First-principles data

- single NbOBr2 sheet adopting the NbOI2 crystal structure, at +2% strain along the metal-oxygen chain axis with the other axis held, in a form with no polar shift, on the polar form's lattice: r2SCAN+rVV10 (remark: not checked against measurements) energy referenced to the polar configuration 147.03 meV per 8-atom cell